Simulation summary

V_O with 2 N substituted for 2 adjacent O near the amorphous SiO2/amorphous InGaZnO4 interface (model 2) (at a depth of 1.3 Å in amorphous InGaZnO4 from interface 2) was studied in HSE06 (remark: one site in one model; the defect moves or rebonds away from this site; includes a wider rearrangement of the stack; an unsure charge correction; this method missed its lab check), where its transition level above valence band of amorphous InGaZnO4 (+6/+5) equals 1.52 eV.